Formula & Symmetry & System & measured & Functional & Remark & Result \\
\hline
Sc2YLuO6 & Pm & - & - & MACE-MPA-0 (machine-learned potential) & - & volume 14 Å^3/atom \\
trigonal Co$_5$Pt$_2$Cu intermetallic & No. 156 & - & - & PET-OMat-S (machine-learned potential) & - & bulk modulus B$_0$ 188 GPa \\
rhombohedral ordered Ga$_{0.2}$Al$_{0.8}$P$_{0.2}$As$_{0.8}$ & No. 160 & biaxial ε$_∥$ = +1%, (0001) plane & - & GGA-PBE & - & E$_{strained}$ − E$_{unstrained}$ 2.214 meV/atom; ⟨σ$_∥$⟩ (tension positive) 1.520 GPa \\
orthorhombic PbAg$_2$ZrTe$_4$ (lead silver zirconium telluride) & No. 35 & - & - & GGA-PBE & - & density 5.746 g/cm3; mean nearest-neighbour distance 2.839 angstrom; lattice parameter a 9.039 angstrom; unit-cell parameter b 9.862 angstrom; c 6.643 angstrom; ⟨d$_{NN}$⟩ (Pb site, 10-fold coordination) 3.514 angstrom \\
tetragonal NaLaZr$_2$O$_6$ (sodium lanthanum zirconium oxide) & No. 123 & at p = 16 GPa & - & GGA-PBE & doubtful & hole effective mass (harmonic mean over directions) 1.411 mₑ \\
cubic SnS (tin sulfide) & No. 225 & using the PbS cell parameters & unstrained SnS (gamma): bulk modulus 86 GPa & LDA & - & bulk modulus B$_0$ 48 GPa \\
In2ScN3 & Cmc21 & - & - & PET-OMat-S+D3(BJ) (machine-learned potential) & - & volume 15 Å^3/atom \\
Sr2MnCoO6 & P4/mmm & -1% biaxial strain in the (110) plane & - & GGA-PBE & - & strain component in the direction normal to (110) 0.641 % \\
Ti2SSe3 & - & sheet & - & GGA-PBE & - & work function Φ 5.5 eV \\
B2 ZnTi & No. 221 & - & - & PET-MAD-S 1.6 (machine-learned potential) & - & Voigt–Reuss–Hill shear modulus 29.37 GPa; aggregate Young's modulus Y (VRH) 81.12 GPa; stiffness matrix element C11 123.0 GPa; stiffness matrix element C12 108.9 GPa; stiffness matrix element C44 67.84 GPa; Voigt-Reuss-Hill Poisson ratio ν$_{VRH}$ 0.381 \\
orthorhombic ThAu intermetallic & No. 63 & biaxial ε$_∥$ = +3%, (001) plane & - & r²SCAN & - & volume 27 Å^3/atom \\
rhombohedral CdInAlO$_4$ (cadmium indium aluminum oxide) & No. 160 & - & - & r²SCAN & - & formation energy per atom -2.1 eV/atom \\
hexagonal Cu$_2$NiSe$_3$ (copper nickel selenide) & No. 187 & at p = 6 GPa & - & r²SCAN & doubtful & N(E) within ~0.4 eV of E$_F$ 0.551 states/eV per atom; spin polarisation of the electronic states near the Fermi level -30.20 % \\
monoclinic MoPtSe$_4$ (molybdenum platinum selenide) & No. 10 & - & - & GGA-PBE & doubtful: it includes the strain energy of another functional's geometry & formation energy per atom -0.3 eV/atom \\
K3AgCr2O8 & P-3m1 & - & - & MACE-MPA-0 (machine-learned potential) & without LO-TO splitting & highest phonon wavenumber at q = 0 (without LO–TO splitting) 944 cm^-1 \\
hexagonal Y$_4$P$_2$S$_3$ & No. 187 & - & - & MACE-MPA-0 (machine-learned potential) & - & bulk modulus B$_0$ 70 GPa \\